First-principles data

At the PBEsol+DMFT level, the tetragonal Sc5RhGa4(1 1 0) surface in P4/mmm, tetragonal (7.0 Å slab) shows a largest screened d-shell local moment in the paramagnetic phase of 0.046 Bohr magnetons, a maximum short-time (τ = 0) d-shell moment of 1.209 Bohr magnetons and a QP mass enhancement of 1.003.
According to PBEsol+DMFT, monoclinic Ti3Al2 in C2/m, monoclinic has a largest screened d-shell local moment in the paramagnetic phase of 0.304 Bohr magnetons, a maximum short-time (τ = 0) d-shell moment of 1.679 Bohr magnetons and a QP mass enhancement of 1.278.
According to PBEsol+DMFT, PdPbF6 in R-3m has a largest screened d-shell local moment in the paramagnetic phase of 0.056 Bohr magnetons and a maximum short-time (τ = 0) d-shell moment of 1.010 Bohr magnetons.
At the PBEsol+DMFT level, a neutral Ba vacancy (site 2 of 2) in Ba3Hf2MnO9 in P-3m1 (30-atom cell) shows a largest screened d-shell local moment in the paramagnetic phase of 2.933 Bohr magnetons and a maximum short-time (τ = 0) d-shell moment of 3.165 Bohr magnetons.
At the PBEsol+DMFT level, Mo substituting for Ga in chalcopyrite AgGaSe2 in I-42d (1 in 10) shows a largest screened d-shell local moment in the paramagnetic phase of 1.007 Bohr magnetons and a maximum short-time (τ = 0) d-shell moment of 1.756 Bohr magnetons.
According to PBEsol+DMFT, orthorhombic Sc2CrSbO8 in Cmmm, orthorhombic has a largest screened d-shell local moment in the paramagnetic phase of 1.122 Bohr magnetons and a maximum short-time (τ = 0) d-shell moment of 1.856 Bohr magnetons.
According to PBEsol+DMFT, the hexagonal FePt3(10-11) surface in P6_3/mmc, hexagonal (9.7 Å slab) has a largest screened d-shell local moment in the paramagnetic phase of 2.985 Bohr magnetons and a maximum short-time (τ = 0) d-shell moment of 3.099 Bohr magnetons.
According to PBEsol+DMFT, As substituting for P in LaIrCoP2 in I-4m2 (25% As) has a largest screened d-shell local moment in the paramagnetic phase of 0.291 Bohr magnetons and a maximum short-time (τ = 0) d-shell moment of 1.410 Bohr magnetons.
At the PBEsol+DMFT level, V4PS8 in F-43m shows a largest screened d-shell local moment in the paramagnetic phase of 0.562 Bohr magnetons and a maximum short-time (τ = 0) d-shell moment of 1.869 Bohr magnetons.
At the PBEsol+DMFT level, a slab model of the (001) surface of CoNi2Al2 (thickness: approx. 7 Å, indexing: ordered cell, substitution: Cu for outermost Ni) shows a largest screened d-shell local moment in the paramagnetic phase of 0.241 Bohr magnetons, a maximum short-time (τ = 0) d-shell moment of 1.322 Bohr magnetons and a QP mass enhancement of 1.358.
At the PBEsol+DMFT level, the monoclinic LaCoC(0 0 1) surface in P2_1/c, monoclinic (11.1 Å slab) shows a largest screened d-shell local moment in the paramagnetic phase of 0.256 Bohr magnetons, a maximum short-time (τ = 0) d-shell moment of 1.460 Bohr magnetons and a QP mass enhancement of 1.177.
At the PBEsol+DMFT level, Ge substituting for Si (site 2 of 2) in ZrTiPt2Si2 in P-4m2 (1 in 8) shows a largest screened d-shell local moment in the paramagnetic phase of 0.055 Bohr magnetons and a maximum short-time (τ = 0) d-shell moment of 1.567 Bohr magnetons.
At the PBEsol+DMFT level, BiMnO3 in Pnma shows a largest screened d-shell local moment in the paramagnetic phase of 3.885 Bohr magnetons and a maximum short-time (τ = 0) d-shell moment of 4.007 Bohr magnetons.
According to PBEsol+DMFT, In substituting for Ge in V7Ge in Pm-3 (1 in 4) has a largest screened d-shell local moment in the paramagnetic phase of 0.211 Bohr magnetons and a maximum short-time (τ = 0) d-shell moment of 1.909 Bohr magnetons.
At the PBEsol+DMFT level, vanadium at the titanium position (site 6 of 6) in trigonal Ti2CN in P3m1, trigonal (1 in every 24 substituted) shows a largest screened d-shell local moment in the paramagnetic phase of 1.465 Bohr magnetons and a maximum short-time (τ = 0) d-shell moment of 2.166 Bohr magnetons.
According to PBEsol+DMFT, tetragonal PtNiRu2 in P4mm, tetragonal has a largest screened d-shell local moment in the paramagnetic phase of 0.180 Bohr magnetons, a maximum short-time (τ = 0) d-shell moment of 1.595 Bohr magnetons and a QP mass enhancement of 1.358.
According to PBEsol+DMFT, nickel at the manganese position in tetragonal Cu2InMnSe4 in I-42m, tetragonal (1 in every 4 substituted) has a largest screened d-shell local moment in the paramagnetic phase of 4.411 Bohr magnetons and a maximum short-time (τ = 0) d-shell moment of 4.467 Bohr magnetons.
According to PBEsol+DMFT, VTaO4 in C2/m has a largest screened d-shell local moment in the paramagnetic phase of 1.926 Bohr magnetons and a maximum short-time (τ = 0) d-shell moment of 2.136 Bohr magnetons.
According to PBEsol+DMFT, cubic Mn3Co8Si5 in Pm-3m, cubic has a largest screened d-shell local moment in the paramagnetic phase of 3.334 Bohr magnetons and a maximum short-time (τ = 0) d-shell moment of 3.524 Bohr magnetons.
At the PBEsol+DMFT level, a neutral gallium-on-nickel antisite in orthorhombic AgNi2GaF8 in Cmmm, orthorhombic (24-site supercell) shows a largest screened d-shell local moment in the paramagnetic phase of 1.967 Bohr magnetons and a maximum short-time (τ = 0) d-shell moment of 1.976 Bohr magnetons.
At the PBEsol+DMFT level, CaF2-type NiSi2 shows a largest screened d-shell local moment in the paramagnetic phase of 0.000 Bohr magnetons and a maximum short-time (τ = 0) d-shell moment of 0.974 Bohr magnetons.
At the PBEsol+DMFT level, fluorine at the oxygen position (next to 1 Ni and 3 Sc) in rhombohedral CaSc4NiO8 in R3m, rhombohedral (1 in every 16 substituted) shows a largest screened d-shell local moment in the paramagnetic phase of 1.887 Bohr magnetons and a maximum short-time (τ = 0) d-shell moment of 1.923 Bohr magnetons.
At the PBEsol+DMFT level, tetragonal Nb2MoGa2 in P4/mbm, tetragonal shows a largest screened d-shell local moment in the paramagnetic phase of 0.092 Bohr magnetons, a maximum short-time (τ = 0) d-shell moment of 1.774 Bohr magnetons and a QP mass enhancement of 1.113.
According to PBEsol+DMFT, rhombohedral Mn3C2 in R-3c, rhombohedral has a largest screened d-shell local moment in the paramagnetic phase of 1.336 Bohr magnetons, a maximum short-time (τ = 0) d-shell moment of 2.317 Bohr magnetons and a QP mass enhancement of 2.863.